First-principles data

the magnesium copper aluminum silicide Mg₃CuAl₃Si₂ in P6̄2m was studied in PBEsol, Reuss's bound at 300 K, where its PBEsol Reuss bulk modulus KR at 300 K equals 75 GPa.
the zirconium nickel oxide Zr₃NiO in Cmcm was studied in PBEsol, Reuss's bound at 300 K, where its PBEsol Reuss bulk modulus KR at 300 K equals 160 GPa.
Zr₂CN in R3̄m was studied in PBEsol, Reuss's bound at 300 K, where its PBEsol Reuss bulk modulus KR at 300 K equals 245 GPa.
Zr₅Sb₃P in P6₃/mcm was studied in PBEsol, Reuss's bound at 300 K, where its PBEsol Reuss bulk modulus KR at 300 K equals 113.6 GPa.
Y2PaC2H3 in R-3m was studied in PBEsol, Reuss's bound at 300 K, where its PBEsol Reuss bulk modulus KR at 300 K equals 134 GPa.
Ba2Ag3Ge5 in P-4m2 was studied in PBEsol, Reuss's bound at 300 K, where its PBEsol Reuss bulk modulus KR at 300 K equals 61.2 GPa.
Within PBEsol, Reuss's bound at 300 K, LaIr2Ge2 in P4/nmm is found to have a PBEsol Reuss bulk modulus KR at 300 K of 160 GPa.
the barium tin oxide Ba₃SnO in P6₃/m was studied in PBEsol, Reuss's bound at 300 K, where its PBEsol Reuss bulk modulus KR at 300 K equals 27.3 GPa.
Within PBEsol, Reuss's bound at 300 K, TaNb4Sb2Te2 in C2/m is found to have a PBEsol Reuss bulk modulus KR at 300 K of 101.5 GPa.
Within PBEsol, Reuss's bound at 300 K, CuGaGe₂P₄ in I4̄ is found to have a PBEsol Reuss bulk modulus KR at 300 K of 86.9 GPa.
intermetallic TaPdPt₂ in Pmmn was studied in PBEsol, Reuss's bound at 300 K, where its PBEsol Reuss bulk modulus KR at 300 K equals 266.6 GPa.
Within PBEsol, Reuss's bound at 300 K, the sodium silver telluride NaAgTe in P4/nmm is found to have a PBEsol Reuss bulk modulus KR at 300 K of 28.2 GPa.
the lanthanum nickel phosphide LaNi₂P₂ in I4/mmm was studied in PBEsol, Reuss's bound at 300 K, where its PBEsol Reuss bulk modulus KR at 300 K equals 118.6 GPa.
BaSeO₄ in I4₁/a was studied in PBEsol, Reuss's bound at 300 K, where its PBEsol Reuss bulk modulus KR at 300 K equals 60.5 GPa.
Within PBEsol, Reuss's bound at 300 K, NaSbTe2 in R-3m is found to have a PBEsol Reuss bulk modulus KR at 300 K of 28 GPa.
Within PBEsol, Reuss's bound at 300 K, otavite (CdCO3) in R-3c is found to have a PBEsol Reuss bulk modulus KR at 300 K of 91.2 GPa. Experiment gives it a bulk modulus of 97 GPa.
SrAlSi in P-6m2 was studied in PBEsol, Reuss's bound at 300 K, where its PBEsol Reuss bulk modulus KR at 300 K equals 49.1 GPa.
Within PBEsol, Reuss's bound at 300 K, Ce3TiBi5 in P63/mcm is found to have a PBEsol Reuss bulk modulus KR at 300 K of 59.9 GPa.
Within PBEsol, Reuss's bound at 300 K, intermetallic Ac₄Sn₃ in I4̄3d is found to have a PBEsol Reuss bulk modulus KR at 300 K of 42.7 GPa.
Tm2AlGe2 in P4/mbm was studied in PBEsol, Reuss's bound at 300 K, where its PBEsol Reuss bulk modulus KR at 300 K equals 82.8 GPa.
Within PBEsol, Reuss's bound at 300 K, intermetallic MoZn₉ in P3̄m1 is found to have a PBEsol Reuss bulk modulus KR at 300 K of 104.3 GPa.
HfZr in Pnma was studied in PBEsol, Reuss's bound at 300 K, where its PBEsol Reuss bulk modulus KR at 300 K equals 104 GPa.
Within PBEsol, Reuss's bound at 300 K, intermetallic PaIr₃ in Pm3̄m is found to have a PBEsol Reuss bulk modulus KR at 300 K of 278 GPa.
Zr5Pb3As in P63/mcm was studied in PBEsol, Reuss's bound at 300 K, where its PBEsol Reuss bulk modulus KR at 300 K equals 107.4 GPa.